Ta₃NbC₄ (space group Cmmm), (201) surface plane; r2SCAN; surface energy 1.67 J/m2
RbAu₂Sb₂ (space group C2/m), (101̄) surface plane; r2SCAN+rVV10; surface energy 0.54 J/m2
TiV₃C (space group Pnma), (102) surface plane; r2SCAN; surface energy 2.59 J/m2
Ba₂CrO₄ (space group P2₁/c), (101̄) surface plane; r2SCAN; surface energy 0.72 J/m2
In₂MoO₆ (space group P4₂/mnm), (110) surface plane; r2SCAN+rVV10; surface energy 0.96 J/m2
Bi₁₆Mg₇InO₄₈ (space group Fmmm), (113) surface plane; r2SCAN; surface energy 1.38 J/m2
SrMnGe2O6 (space group C2/c), (010) surface; r2SCAN+U; surface energy 0.83 J/m2
InGa₃Se₄ (space group P6₃mc), (0001) surface plane; r2SCAN+rVV10; surface energy 0.13 J/m2
Ta11Pt4 (space group P42/mnm), (210) surface; r2SCAN; surface energy 2.92 J/m2
TbMn6Ge6 (space group P6/mmm), (20-21) surface; RPBE; surface energy 1.36 J/m2
Zr₄O (space group R3̄), (112̄0) surface plane; r2SCAN+rVV10; surface energy 2.15 J/m2
La₂RhSi (space group Amm2), (001) surface plane; r2SCAN+rVV10; surface energy 0.84 J/m2
Cs₂SiS₃ (space group C2/m), (111̄) surface plane; r2SCAN+rVV10; surface energy 0.23 J/m2
Sr₂Pd₂Sb (space group C2/c), (010) surface plane; r2SCAN+rVV10; surface energy 0.90 J/m2
Ni₂GaGe₃ (space group C222₁), (021) surface plane, ISPIN = 1; r2SCAN; surface energy 1.12 J/m2
Cu₂SiSeS₂ (space group Cmc2₁), (100) surface plane; r2SCAN; surface energy 0.30 J/m2
Ag₈Hg₃PdSn₄Se₁₆ (space group Cm), (021) surface plane; r2SCAN+rVV10; surface energy 0.27 J/m2
TlPbCuAs2S5 (space group P-1), (010) surface; r2SCAN; surface energy 0.17 J/m2
Sc₅Sb₄Se (space group Immm), (103) surface plane; r2SCAN+rVV10; surface energy 0.87 J/m2
Cs2Cd3Te4 (space group Ibam), (123) surface; r2SCAN+rVV10; surface energy 0.31 J/m2
Lu2Cu2Sn (space group P4/mbm), (100) surface; r2SCAN; surface energy 1.43 J/m2
Nb₆InBi (space group Pm3̄), (100) surface plane; r2SCAN; surface energy 1.90 J/m2
CuInSeS (space group I2₁2₁2₁), (101) surface plane; r2SCAN; surface energy 0.47 J/m2
Zr₁₅WO₃₂ (space group I4̄2m), (100) surface plane; r2SCAN (remark: perhaps lowered by a distortion); surface energy 2.55 J/m2
Cu(IO3)2 (space group P21), (100) surface; r2SCAN+U; surface energy 0.44 J/m2
MnFeGa (space group P6₃/mmc), (213̄0) surface plane; r2SCAN; surface energy 1.75 J/m2
LuZrCN (space group P4/mmm), (001) surface; r2SCAN; surface energy 1.43 J/m2
TaBe (space group Cmcm), (010) surface plane; r2SCAN; surface energy 2.85 J/m2
LaNi₂Ga₅ (space group Immm), (103) surface plane, ISPIN = 1; r2SCAN; surface energy 1.13 J/m2
Sr₉Sn₃O₂ (space group P3̄m1), (101̄0) surface plane; r2SCAN; surface energy 0.63 J/m2
SrPd2Zn2 (space group I4/mmm), (101) surface; r2SCAN; surface energy 1.02 J/m2
Ba₂Ge₂Te₅ (space group Pna2₁), (010) surface plane; r2SCAN+rVV10; surface energy 0.46 J/m2